When monoclinic Hg2Al3GaTe8 in No. 5 is calculated with PET-OMAD-S (machine-learned potential), the lowest Γ-point phonon frequency excluding acoustic modes (imaginary reported as negative) is 29.38 cm⁻¹. When orthorhombic Ti6W5Rh in No. 71 is calculated with SevenNet-l3i5 (machine-learned potential), the lowest Γ-point phonon frequency excluding acoustic modes (imaginary reported as negative) is 68.31 cm⁻¹. When orthorhombic Au2Ag6As in No. 71 is calculated with PBEsol, the lowest Γ-point phonon frequency excluding acoustic modes (imaginary reported as negative) is 45.38 cm⁻¹. We ran PBEsol on tetragonal BaAuRhP2 in No. 119 and found that its lowest Γ-point phonon frequency excluding acoustic modes (imaginary reported as negative) is 54.31 cm⁻¹. When trigonal Nb3TiSi2Sn2 in No. 156 is calculated with PBEsol, the lowest Γ-point phonon frequency excluding acoustic modes (imaginary reported as negative) is 92.17 cm⁻¹. We ran MACE-MPA-0 (machine-learned potential) on orthorhombic Zr2AlO5 in No. 63 and found that its lowest Γ-point phonon frequency excluding acoustic modes (imaginary reported as negative) is 29.09 cm⁻¹. We ran PBEsol on monoclinic Na2Se5 in No. 12 and found that its lowest Γ-point phonon frequency excluding acoustic modes (imaginary reported as negative) is 41.66 cm⁻¹. When monoclinic CrGeF4 in No. 15 is calculated with PBEsol (remark: not the ground state), the lowest Γ-point phonon frequency excluding acoustic modes (imaginary reported as negative) is -161.6 cm⁻¹. When monoclinic C7H9N in No. 15 (at 6 gigapascals) is calculated with PET-MAD-S 1.6+D3(BJ) (machine-learned potential), the lowest Γ-point phonon frequency excluding acoustic modes (imaginary reported as negative) is 53.86 cm⁻¹. We ran PET-OMat-S (machine-learned potential) on tetragonal FeCu3Ni3 in No. 107 and found that its lowest Γ-point phonon frequency excluding acoustic modes (imaginary reported as negative) is 83.73 cm⁻¹. We ran r2SCAN+D3(BJ) on triclinic C32H30O8S2 in No. 2 (at 2 gigapascals) and found that its lowest Γ-point phonon frequency excluding acoustic modes (imaginary reported as negative) is 46.37 cm⁻¹. We ran PET-OMat-S (machine-learned potential) on RuCu2Pt2Pd4 in Imm2 and found that its lowest Γ-point phonon frequency excluding acoustic modes (imaginary reported as negative) is 89.01 cm⁻¹. We ran PBEsol on tetragonal MgPd5Hg2 in No. 139 and found that its lowest Γ-point phonon frequency excluding acoustic modes (imaginary reported as negative) is 96.25 cm⁻¹. When monoclinic Hf2IrSi2 in No. 12 is calculated with MACE-MPA-0 (machine-learned potential), the lowest Γ-point phonon frequency excluding acoustic modes (imaginary reported as negative) is 73.75 cm⁻¹. When monoclinic CaZrP2O8 in No. 12 is calculated with SevenNet-0 (machine-learned potential), the lowest Γ-point phonon frequency excluding acoustic modes (imaginary reported as negative) is 58.30 cm⁻¹. When tetragonal LaCu2Ga2 in No. 129 is calculated with PET-OMat-S (machine-learned potential), the lowest Γ-point phonon frequency excluding acoustic modes (imaginary reported as negative) is 35.05 cm⁻¹.